Simulation summary

We ran N12-SX on BaZrSiO$_5$ (C2/c) and found that its computed bandgap energy is 6.0 eV. We ran optB88-vdW on chalcostibite CuSbS2 (Pnma) and found that its E$_{form}$ is -0.4 eV per atom. Experimentally, it has a formation enthalpy of -119 kJ/mol (298 K, EMF). When BaCrF6 (R-3m) (+0.5% biaxial strain in the (0001) plane) is calculated with r2SCAN meta-GGA, the highest spin moment of any atom is 1.783 μ_B, the ΔE vs. the undeformed cell is 0.322 meV atom⁻¹ and the avg. in-plane stress (+ = tension) is 0.645 GPa. When the indium zirconium fluoride In$_2$ZrF$_6$ (P-3m1) is calculated with rVV10, the bulk elastic modulus is 21 GPa.